Simulation summary

rev-vdW-DF2 predicts that a subsurface N interstitial in TiSi(210) (Si/Ti termination) (axes b < c < a, 1.0 N atoms/nm², most stable site up to 2.15 Å deep) (remark: this method missed its lab check on pure metals) has a solution energy of nitrogen with respect to gaseous NH3 less 3/2 H2 (exothermic negative) of 0.05 eV and an E_rel with respect to N_ads of 0.44 eV.
rev-vdW-DF2 predicts that a subsurface C interstitial in RuAl(110) (Al/Ru termination) (1.3 C atoms/nm², lowest-energy site within 2.15 Å below the surface) (remark: this method missed its lab check on pure metals) has an energy of absorption of carbon with respect to gaseous CH4 minus 2 H2 (negative when exothermic) of 1.80 eV and an E_rel with respect to C_ads of 0.59 eV.
rev-vdW-DF2 predicts that F at a subsurface interstitial site of Si-terminated IrSi(011) (axes b < a < c, 1.3 F atoms/nm², most stable site 2.15 to 4.3 Å deep) (remark: this method missed its lab check on pure metals; a whole plane shifted sideways, so it may depend on the slab's size) has an absorption energy E_abs of F referenced to HF(g) − 1/2 H2(g) (negative when exothermic) of 2.97 eV and an E_rel with respect to F_ads of 4.60 eV.